Calculated properties

Crystal	Space group	Method	Position of the reflectivity dip [nm]	Reflectivity at the dip wavelength [%]
Ca$_6$O$_5$F	C2/m, monoclinic	r2SCAN	560	0.0